RPBE predicts that diffusion of the interstitial C along the coincidence interface of tetragonal WSi2(110) with Si-terminated 3C-SiC(111) (matched at 4:9 surface cells, rotated by 0.2°, SiC strained by -1.7% and -2.5%) (remark: the same calculation in r2SCAN missed its lab check; an idealized interface) has a migration activation energy Ea,m parallel to [1̄11] of 2.05 eV, an in-plane hopping barrier perpendicular to [1̄11] of 2.05 eV, a lowest-direction migration energy relative to bulk of 1.25 eV and a migration barrier in the easiest direction minus the bulk's, plus the segregation energy of -2.68 eV.

r2SCAN predicts that Sbᵢ migration in tetragonal MoSi₂ (I4/mmm, #139) (remark: not checked against measurements) has a migration barrier within the (001) plane of 2.90 eV and an upper bound on the barrier to 3D long-range migration, Em of 4.04 eV.

optB86b-vdW on r²SCAN geometries predicts that Mn migration by the interstitial mechanism in MoC (P-6m2) (remark: not checked against measurements) has a migration barrier within the (001) plane of 1.47 eV, an upper bound on the barrier to 3D long-range migration, Em of 3.28 eV and a transition-state solution energy of Mn, highest saddle, vs. elemental bulk Mn of 7.15 eV.

optB86b-vdW on r²SCAN geometries predicts that Ta migration by the vacancy mechanism in MoP (P-6m2) (on Mo's site, paired with a vacancy of Mo) (remark: not checked against measurements; a structure wasn't relaxed in its final electronic state; activation energies built on it missed their lab check) has a migration barrier within the (001) plane of 4.09 eV, an upper bound on the barrier to 3D long-range migration, Em of 5.82 eV and an E_saddle,max (solute hops) − E_min (solute–vacancy pair) of 4.07 eV.

r2SCAN gives Y migration by the vacancy mechanism in Ir (Fm-3m) (on Ir's site, paired with a vacancy of Ir) (remark: not checked against measurements) a migration energy for three-dimensional diffusion of 2.49 eV, an E_saddle,max (solute hops) − E_min (solute–vacancy pair) of 0.86 eV and an impurity–vacancy binding energy (positive if attractive) of 0.46 eV.

optB86b-vdW on r²SCAN geometries gives Cuᵢ migration in hexagonal TaN (P6̄m2, #187) (remark: not checked against measurements; a lower path may be missing) a migration barrier within the (001) plane of 3.86 eV and an upper bound on the barrier to 3D long-range migration, Em of 4.97 eV.

HSE06 gives diffusion of the O self-interstitial along the (011) twin boundary in monoclinic HfO2 (charge -2) (remark: the same calculation in r2SCAN missed its lab check; no finite-size charge correction; the two grains differ in potential) a migration activation energy Ea,m parallel to [100] of 1.10 eV, an in-plane hopping barrier perpendicular to [100] of 1.10 eV and a lowest-direction migration energy relative to bulk of 0.86 eV.

RPBE on r²SCAN geometries predicts that Rhᵢ migration in cubic ZrN (Fm3̄m, #225) (remark: not checked against measurements) has a migration energy for three-dimensional diffusion of 0.48 eV, a transition-state solution energy of Rh, highest saddle, vs. elemental bulk Rh of 7.97 eV, an energy cost of the true interstitial over the most stable form, where it replaces a host atom on its site of 0.30 eV and an Em for the direct interstitial mechanism, solute never residing on a host site of 0.18 eV.

RPBE on r²SCAN geometries predicts that vacancy-mediated beryllium diffusion in cubic TaC (Fm3̄m, #225) (on C's site, paired with a vacancy of C) (remark: not checked against measurements; activation energies built on it missed their lab check) has a migration energy for three-dimensional diffusion of 2.64 eV and an E_saddle,max (solute hops) − E_min (solute–vacancy pair) of 2.64 eV.

RPBE predicts that in-plane migration of the substitutional S plus Al-site vacancy pair along the Σ3 (111)[11̄0] symmetric tilt boundary of RhAl with the CsCl structure (remark: not checked against measurements) has a migration activation energy Ea,m parallel to [11̄0] of 1.33 eV, a migration activation energy Ea,m parallel to [112̄] of 1.33 eV, a lowest-direction migration energy relative to bulk of -0.54 eV and a migration barrier in the easiest direction minus the bulk's, plus the segregation energy of -2.27 eV.

PBEsol on r²SCAN geometries predicts that K migration by the vacancy mechanism in CoSi2 (Fm-3m) (on Si's site, paired with a vacancy of Si) (remark: not checked against measurements; an upper bound; activation energies built on it missed their lab check) has a migration energy for three-dimensional diffusion of 3.39 eV.

RPBE on r²SCAN geometries predicts that vacancy-mediated manganese diffusion in hexagonal NbN (P6̄m2, #187) (on Nb's site, paired with a vacancy of Nb) (remark: not checked against measurements; activation energies built on it missed their lab check) has a migration barrier within the (001) plane of 2.46 eV, an upper bound on the barrier to 3D long-range migration, Em of 3.16 eV and an E_saddle,max (solute hops) − E_min (solute–vacancy pair) of 1.47 eV.

PBEsol predicts that Znᵢ migration in cubic Y₂O₃ (path: the lowest for long-range travel, charge +2) (remark: not checked against measurements) has a diffusion barrier of 0.74 eV, a migration volume (positive if pressure raises the barrier) of -2.8 Å^3, a rate of change of the diffusion barrier with equibiaxial tensile strain in the (001) plane, lowest value over orientations of -12 meV/%, a highest slope of migration energy vs. tensile biaxial strain in the (001) plane among hop orientations of 56 meV/%, a lowest (signed) strain coefficient of the migration energy among orientations, under uniaxial tension along [110] of -40 meV/% and a highest change in migration barrier per unit tensile strain over all orientations, uniaxial stress along [110] of 74 meV/%.

PBEsol on r²SCAN geometries predicts that Ruᵢ migration in cubic Ni₃Si (Pm3̄m, #221) (remark: not checked against measurements; a lower path may be missing) has a migration barrier within the (001) plane of 1.17 eV, an upper bound on the barrier to 3D long-range migration, Em of 1.46 eV, a transition-state solution energy of Ru, highest saddle, vs. elemental bulk Ru of 5.64 eV and an Em for the direct interstitial mechanism, solute never residing on a host site of 1.32 eV.

HSE06 on r²SCAN geometries gives Agᵢ migration in cubic ZrC (Fm3̄m, #225) (remark: not checked against measurements; a hybrid on so coarse a k-mesh is unreliable in a metal) a migration energy for three-dimensional diffusion of 2.86 eV.

r2SCAN predicts that diffusion of the interstitial B along the (110) twin boundary in MnP-type NiSi (remark: not checked against measurements; the defect's lowest form includes an antisite, and might come apart; some host atoms leave their sites in the lowest form) has a migration activation energy Ea,m parallel to [001] of 0.76 eV, a migration activation energy Ea,m parallel to [11̄0] of 0.76 eV, a lowest-direction migration energy relative to bulk of -0.19 eV and a migration barrier in the easiest direction minus the bulk's, plus the segregation energy of -0.75 eV.

r2SCAN predicts that diffusion of the Si self-interstitial along the coincidence interface of B20 CoSi(001) with Ti(0001) (matched at 6:15 surface cells, rotated by 0°, Ti strained by 3.4% and -0.5%) (remark: this method missed its lab check; an idealized interface; metastable, as the host can rebuild around the defect; the host has moments that may be an artifact; not relaxed in its magnetic state; may depend on the cell's width; r2SCAN probably overstates its magnetism; the interface was relaxed in a higher electronic state) has a migration activation energy Ea,m parallel to [100] of 2.69 eV.

r2SCAN predicts that vacancy-assisted diffusion of substitutional chlorine on oxygen sites in tetragonal ZrSiO₄ (I4₁/amd, #141) (path: the lowest for long-range travel, charge +1) (remark: not checked against measurements) has a diffusion barrier of 4.09 eV, a migration volume (positive if pressure raises the barrier) of 0.1 Å^3, a slope of migration energy vs. tensile biaxial strain in the (001) plane of -41 meV/%, a lowest (signed) strain coefficient of the migration energy among orientations, under uniaxial tension along [100] of -137 meV/% and a highest change in migration barrier per unit tensile strain over all orientations, uniaxial stress along [100] of 98 meV/%.

RPBE predicts that diffusion of the interstitial H along the coincidence interface of tetragonal MoSi2(110) with Si-terminated 3C-SiC(111) (matched at 4:9 surface cells, rotated by 0.1°, SiC strained by -2% and -2.3%) (remark: the same calculation in r2SCAN missed its lab check; an idealized interface) has a migration activation energy Ea,m parallel to [1̄11] of 1.00 eV, an in-plane hopping barrier perpendicular to [1̄11] of 1.00 eV, a lowest-direction migration energy relative to bulk of 0.64 eV and a migration barrier in the easiest direction minus the bulk's, plus the segregation energy of -0.52 eV.

PBEsol gives diffusion of the pair of substitutional W and a vacancy on Ti sites along the (131) twin boundary in C54 TiSi2 (with a the shortest axis and c the longest) (remark: not checked against measurements; a lower path may exist) a migration activation energy Ea,m parallel to [101̄] of 4.82 eV, a lowest-direction migration energy relative to bulk of -0.68 eV and a migration barrier in the easiest direction minus the bulk's, plus the segregation energy of -1.72 eV.

HSE06 on r²SCAN geometries predicts that Siᵢ migration in hexagonal VN (P6̄m2, #187) (remark: not checked against measurements; a hybrid on so coarse a k-mesh is unreliable in a metal) has a migration energy for three-dimensional diffusion of 2.24 eV.

r2SCAN gives Naᵢ migration in cubic NiSi₂ (Fm3̄m, #225) (remark: not checked against measurements) a migration energy for three-dimensional diffusion of 2.31 eV and a transition-state solution energy of Na, highest saddle, vs. elemental bulk Na of 5.80 eV.

r2SCAN predicts that vacancy-mediated magnesium diffusion in trigonal W₂C (P3̄1m, #162) (on W's site, paired with a vacancy of W) (remark: not checked against measurements; activation energies built on it missed their lab check) has a migration barrier within the (001) plane of 3.19 eV, an upper bound on the barrier to 3D long-range migration, Em of 3.30 eV and an E_saddle,max (solute hops) − E_min (solute–vacancy pair) of 1.48 eV.

RPBE on r²SCAN geometries gives vacancy-mediated rhodium diffusion in cubic NbC (Fm3̄m, #225) (on Nb's site, paired with a vacancy of Nb) (remark: not checked against measurements; the ideal crystal is unstable in this method; activation energies built on it missed their lab check) a migration energy for three-dimensional diffusion of 4.16 eV and an E_saddle,max (solute hops) − E_min (solute–vacancy pair) of 2.04 eV.